the aqueous reaction H2O + SiCl(OH)3 → HCl + Si(OH)4, undissociated molecules at 1 mol/L in pure water, no explicit solvent
functional: LC-ωPBE-D3(BJ)/SMD//B3LYP-D4
remark: checked against only a few measurements
free energy of reaction ΔGr (T = 25 °C): -8.0 kJ/mol

reaction H2O2 + Ga(OH)2(SbH2)(H2O) → H2O + Ga(OH)2(OSbH2)(H2O) in aqueous solution, non-ionized species at 1 mol·L⁻¹ in pure water, solvent not modeled explicitly
functional: PBE0-D3(BJ)/SMD//B3LYP-D4
remark: checked against only a few measurements
free energy of reaction ΔGr (T = 25 °C): -326.0 kJ/mol

reaction H2O + Ge(GeH3)3(SiH2OH) → SiH2(OH)2 + GeH(GeH3)3 in aqueous solution, non-ionized species at 1 mol·L⁻¹ in pure water, solvent not modeled explicitly
functional: r²SCAN-D4/SMD//B3LYP-D4
remark: checked against only a few measurements
free energy of reaction ΔGr (T = 25 °C): -84.4 kJ/mol

reaction CH3C(O)OOH + GeH(OH)3 → CH3COOH + Ge(OH)4 in aqueous solution, non-ionized species at 1 mol·L⁻¹ in pure water, solvent not modeled explicitly
functional: PBE0-D3(BJ)/SMD//B3LYP-D4
remark: checked against only a few measurements
free energy of reaction ΔGr (T = 25 °C): -369.6 kJ/mol

aqueous reaction H2O2 + H14OSi9 (SMILES O[Si]12[SiH2][SiH]3[SiH2][SiH]([SiH2][SiH]1[SiH2]3)[SiH2]2) → H2O + H14O2Si9 (SMILES O[Si]12O[SiH2][SiH]3[SiH2][SiH]([SiH2][SiH]1[SiH2]3)[SiH2]2), non-ionized species at 1 mol·L⁻¹ in pure water, solvent not modeled explicitly
functional: r²SCAN-D4/SMD//B3LYP-D4
remark: checked against only a few measurements
free energy of reaction ΔGr (T = 25 °C): -497.2 kJ/mol

solution-phase reaction Ti(OH)3(NHTi(OH)3) + H2SO4 = Ti(OH)3(OS(O)2(OH)) + Ti(OH)3(NH2) (as written, in water), non-ionized species at 1 mol·L⁻¹ in pure water, solvent not modeled explicitly
functional: LC-ωPBE-D3(BJ)/SMD//B3LYP-D4
remark: checked against only a few measurements
free energy of reaction ΔGr (T = 25 °C): -99.6 kJ/mol

the aqueous reaction HOOCCOOH + Si(OH)3(OAl(OH)2(H2O)) → Al(OH)2(OC(O)(C(O)(OH)))(H2O) + Si(OH)4, undissociated molecules at 1 mol/L in pure water, no explicit solvent
functional: LC-ωPBE-D3(BJ)/SMD//B3LYP-D4
remark: checked against only a few measurements
free energy of reaction ΔGr (T = 25 °C): -5.5 kJ/mol

reaction HF + SiCl(OH)2(OSiH3) → HCl + SiF(OH)2(OSiH3) in aqueous solution, non-ionized species at 1 mol·L⁻¹ in pure water, solvent not modeled explicitly
functional: ωB97M-V/SMD//B3LYP-D4
remark: checked against only a few measurements; the continuum hydrates HF too weakly
free energy of reaction ΔGr (T = 25 °C): -44.6 kJ/mol
reaction electronic energy: -38.5 kJ/mol